First-principles data

formula & symmetry & system & theory & remark & result \\
\hline
monoclinic hafnium zirconate & Pc & Ti substitutional on Hf, polar orthorhombic phase, Hf and Zr in alternate (001) planes, charge -1, spin 1/2, about C1 symmetry, nucleus: O with 1 Hf at 2.01 Å, 1 Zr at 2.11 Å and 1 Ti at 2.13 Å, 2.13 Å from the atom with the most spin & r²SCAN on HSE06 geometries & in a test radical the isotropic part was over 25% off the all-electron value & ¹⁷O hyperfine coupling (A$_{xx}$ + A$_{yy}$ + A$_{zz}$)/3 -0.78 MHz; anisotropic ¹⁷O hyperfine coupling constant b (A∥ = a + 2b) -1.38 MHz \\
surface reaction Zn(acac)(ads) → Zn(ads) + acac(ads) on Co(0001) & - & acac: acetylacetonate & harmonic transition-state theory on r²SCAN+rVV10//rev-vdW-DF2 & the same calculation in rev-vdW-DF2 missed its lab check on barriers; the saddle is mainly another motion than the bond's breaking & log₁₀ of the forward rate constant k$_{f}$ (s⁻¹) at 200 °C 6.5; log₁₀ of the forward rate constant k$_{f}$ (s⁻¹) at 300 °C 7.3; log₁₀ of the forward rate constant k$_{f}$ (s⁻¹) at 400 °C 7.9; 300 °C reverse rate constant per site at unit coverages, log10(k/s⁻¹) 7.5 \\
amorphous Si$_{3}$N$_{4}$ film surface with NH$_{2}$ and NH site densities of 4.3 and 4.3 nm⁻², respectively & - & reaction C2H3O2* + H* → AcOH at a full inhibitor layer of acetic acid (bound by AcOH + NH2* → C2H3O2* + NH3; 4.3 per nm²), A = 1.16 nm² per cell & transition-state theory on r²SCAN+rVV10 & this method missed its lab check on layers' densities and losses; a higher saddle may lie on the way; its edge-sharing tetrahedra may be unusually reactive; one patch of a glass that a learned potential made; the loss may only thin the layer; the saddle may be that of another motion; the slab has a lower form & log10 of the site-normalised net rate (s⁻¹) at 150 °C, parallel reactions not considered -30.1; log10 of the site-normalised net rate (s⁻¹) at 250 °C, parallel reactions not considered -20.9; log10 of the site-normalised net rate (s⁻¹) at 350 °C, parallel reactions not considered -14.6; log10 of the site-normalised net rate (s⁻¹) at 450 °C, parallel reactions not considered -10.2 \\
substitutional Ge on an Zn site with added H near the amorphous Al$_{2}$O$_{3}$/amorphous InGaZn$_{4}$O$_{7}$ interface & - & 2.3 angstroms inside the InGaZn$_{4}$O$_{7}$ (amorphous) from interface 1 & HSE06 & one site in one model; its depth differs with its charge & total spin magnetic moment (q = +3) 0.00 Bohr magnetons \\
isolated neutral He–Cl diatomic system & - & lowest-energy electronic solution found & scalar-relativistic r²SCAN & - & HOMO energy at 0.6 Å -3.21 eV; HOMO energy at 0.7 Å -2.97 eV; HOMO energy at 0.8 Å -2.72 eV; HOMO energy at 0.9 Å -2.23 eV; HOMO energy at 1 Å -2.38 eV; HOMO energy at 1.1 Å -3.42 eV \\
amorphous Al$_{2}$O$_{3}$ surface with an OH density of 7.2 nm⁻² & - & reaction O-H* + IMe → O* and (IMe·H)* (IMe = 1,3-dimethylimidazol-2-ylidene), 1.11 nm² supercell, gas pressure 10 Pa & transition-state theory on rev-vdW-DF2//r²SCAN+rVV10 & this method missed its lab check on sticking probabilities; no saddle was found; one patch of a glass that a learned potential made; the product can fall back, so it assumes a further step that takes 1 s; the slab has a lower form & log10 of the site-normalised net rate (s⁻¹) at 150 °C, parallel reactions not considered -1.1; log10 of the site-normalised net rate (s⁻¹) at 250 °C, parallel reactions not considered -1.0; log10 of the site-normalised net rate (s⁻¹) at 350 °C, parallel reactions not considered -1.4; log10 of the site-normalised net rate (s⁻¹) at 450 °C, parallel reactions not considered -3.0 \\
(Mg, Ta)-codoped w-GaN with Mg on 4.17% and Ta on 2.08% of cation sites & - & zero pressure, one Ga$_{45}$Mg$_{2}$TaN$_{48}$ SQS & LDA & the same calculation in r2SCAN+rVV10 missed its lab check & high-frequency relative permittivity ε$_{∞}$ perpendicular to c 5.72; high-frequency dielectric constant parallel to the c axis 5.93 \\
reaction Ni(Cp)* → Ni* + (Cp)* on Al/Ni-terminated NiAl(110) precovered with 2.4 Ni(Cp) per nm² & - & in-plane cell area 1.64 nm² & RPBE//rev-vdW-DF2 & this method puts whole depositions too far uphill & reaction energy relative to isolated adsorbed species, without coadsorbate interactions 1.07 eV \\
gaseous SFCl & - & name: chlorofluorosulfur & binary-encounter-Bethe (BEB) theory on Hartree-Fock orbitals with an ωB97M-V threshold & not checked against measurements & 70 eV total electron ionisation (EI) cross-section 6.96 Å²; 100 eV total electron ionisation (EI) cross-section 6.88 Å²; 200 eV total electron ionisation (EI) cross-section 5.59 Å²; 500 eV total electron ionisation (EI) cross-section 3.34 Å²; 1000 eV total electron ionisation (EI) cross-section 2.04 Å² \\
gas-phase reaction Si(CH3)3(OCH(CH2N(CH3)2)(CH3)) → CH3N(CH3)CH2CHCH2 + Si(CH3)3(OH) & - & - & r²SCAN-D4//PBE0-D3(BJ) & not checked against measurements & Δ$_{r}$H(298 K) 67.4 kJ mol⁻¹ \\
amorphous InGaZnO$_{4}$ quenched at 3 K/ps & - & O atom (bonded to 1 Ga and 2 Zn at 1.88 to 2.02 Å), melt-quench model no. 7, without defects & HSE06 on r²SCAN geometries & such values missed their lab check; a learned potential made the glass & oxygen-17 quadrupolar coupling C_Q -4.46 MHz \\
Rh(C2H5)Cl2···Zn(C2H5)Cl product complex formed by gas-phase ligand exchange between RhCl3 and Zn(C2H5)2 & - & S = 0 & PBE0-D3(BJ)//ωB97X-D3(BJ) & not checked against measurements; a ground state's spin is unsure & H − H(separated reactants) at 298 K -344.8 kJ mol⁻¹ \\
reaction Ru(tmm)(CO)3* + O* → Ru(CH2C(CH)CH2)(CO)3* + OH* on Ru(10-11) & - & tmm: trimethylenemethane & harmonic transition-state theory on optB88-vdW//rev-vdW-DF2 & the same calculation in rev-vdW-DF2 missed its lab check on barriers & log10 of the forward rate constant in s⁻¹ at 200 °C, per site at unit coverages -0.6; log10 of the forward rate constant in s⁻¹ at 300 °C, per site at unit coverages 1.8; log10 of the forward rate constant in s⁻¹ at 400 °C, per site at unit coverages 3.5; 300 °C reverse rate constant per site at unit coverages, log10(k/s⁻¹) -0.7 \\
low quartz (silicon dioxide) & - & Ga substitutional on Si neighboring H in an interstitial position, total magnetic moment 1 μB for q = +1 and 0 μB for q = 0 & r2SCAN & one charge would lose its carrier to a band; depends on the cell's size; such energies were too low in their lab check & classical (Franck-Condon) emission energy for radiative electron capture at charge +1 6.31 eV; optical ionization energy (vertical) for hole detrapping from charge +1 0.29 eV \\
bare monoclinic ZrO2(-111) & - & ordered monolayer of the phosphonic acid C4H11O3P (R-PO(OH)2 → RPO3H* + H*, R = butyl, H* on a surface anion) & r²SCAN+rVV10 on rev-vdW-DF2 geometries & this kind of calculation missed its lab check; at one density or more, a proton has passed between the heads, so the equation gives their average form; at one density or more, protons moved, so the layer isn't quite the equation's product & packing density with the lower energy per molecule (2.25 vs. 4.51) 2.25 molecules/nm² \\
cubic niobium metal & Im$\bar{3}$m & substitutional Ta & LAK + defect scattering theory & spin-orbit coupling would change it & dilute-limit defect resistivity per at.% 0.221 μΩ cm per at.% \\
pair of bare Cu(111) and, as its reference, amorphous TiO$_{2}$ with 4.1 OH/nm² & - & initial uptake of dichlorobis(cyclopentadienyl)hafnium with no inhibitor, under 10 Pa of precursor & transition-state theory on optB88-vdW//r²SCAN+rVV10 (no better than guessing on published processes) & r2SCAN+rVV10 missed its lab check on sticking probabilities; first steps on ideal surfaces, not a film's selectivity; one patch of a glass that a learned potential made; the limits are for a further step that takes 1 s or no time; this approach missed its lab check on selectivity; uptake on Cu(111) may be too high; uptake on TiO2 may be too high & lower estimate of log10 of the relative uptake rate, Cu(111) vs. TiO$_{2}$, at T = 150 °C -9.2; lower estimate of log10 of the relative uptake rate, Cu(111) vs. TiO$_{2}$, at T = 250 °C -10.6; lower estimate of log10 of the relative uptake rate, Cu(111) vs. TiO$_{2}$, at T = 350 °C -9.3; upper end of the range of log10(rate on Cu(111) / rate on TiO$_{2}$) for uptake at 150 °C -2.0; upper end of the range of log10(rate on Cu(111) / rate on TiO$_{2}$) for uptake at 250 °C -2.5; upper end of the range of log10(rate on Cu(111) / rate on TiO$_{2}$) for uptake at 350 °C -2.3 \\
gaseous TaCl3(OMe)⁻ & - & anion of: trichloro(methoxo)tantalum & ωB97M-V//ωB97X-D3(BJ) & spin-contaminated & spin multiplicity of the ground state 1 \\
gaseous Ir(dmae)⁻ & - & quartet, anion of: (2-dimethylaminoethoxo)iridium & PBE0-D3(BJ)//ωB97X-D3(BJ) & a ground state's spin is unsure & doublet–quartet electronic energy gap (E$_{D}$ − E$_{Q}$) 0.16 eV \\
SiH$_{4}$ on clean hexagonal La$_{2}$O$_{3}$(0001) & - & molecular adsorption, coverage 0.83 nm⁻² & r²SCAN+rVV10 & - & net QTAIM charge of the adsorbate 0.05 e; E$_{vac}$(after adsorption) − E$_{vac}$(before adsorption) 0.79 eV \\
4H-SiC & P63mc & Mn on Si's site, 4H polytype, quasi-cubic (k) Si site, charge +1, 2 unpaired electrons & PBEsol & from a small supercell, whose images affect the defect strongly & Mn–C interatomic distance (4 closest C neighbours) 1.89 Å; stretching force constant between manganese and each of its 4 nearest carbon atoms 10.3 eV/Å² \\
SiI$_{2}$N(CH$_{3}$)$_{2}$ surface species on a Mo$_{3}$Si(110) slab with silicon termination & - & - & rev-vdW-DF2 & some starts fell apart, so it may be short-lived & shortest interfacial Si–Mo bond, adsorbate Si to surface Mo 2.46 Å; shortest interfacial I–Mo bond, adsorbate I to surface Mo 2.95 Å; d$_{max}$(C-N) within the adsorbate 1.46 Å; internal N-Si bond length of the adsorbate 1.71 Å; internal Si-I bond length of the adsorbate 2.75 Å \\
amorphous Si$_{2}$N$_{2}$O (1.7 NH$_{2}$/nm², 3.4 OH/nm², 3.4 NH/nm²) & - & reaction O-H* + Ru(EtCp)2 → O-Ru(EtCp)* + EtCpH (Ru(EtCp)2 = bis(ethylcyclopentadienyl)ruthenium), 1.18 nm² supercell, gas pressure 10 Pa & transition-state theory on optB88-vdW//r²SCAN+rVV10 & r2SCAN+rVV10 missed its lab check on sticking probabilities; its edge-sharing tetrahedra may be unusually reactive; one patch of a glass that a learned potential made; the slab has a lower form & base-10 logarithm of the unimolecular rate constant from the adsorbed state in s⁻¹ at 250 °C -6.2 \\
isolated neutral Cl–La diatomic system & - & lowest state found, V(r)/(Z_1Z_2e²/4πε_0r) & scalar-relativistic r²SCAN & not checked against measurements & ratio of the interatomic potential to the unscreened nuclear Coulomb repulsion at 0.25 Å 0.176; ratio of the interatomic potential to the unscreened nuclear Coulomb repulsion at 0.3 Å 0.138; ratio of the interatomic potential to the unscreened nuclear Coulomb repulsion at 0.35 Å 0.109; ratio of the interatomic potential to the unscreened nuclear Coulomb repulsion at 0.4 Å 0.0871; ratio of the interatomic potential to the unscreened nuclear Coulomb repulsion at 0.45 Å 0.0712; ratio of the interatomic potential to the unscreened nuclear Coulomb repulsion at 0.5 Å 0.0590 \\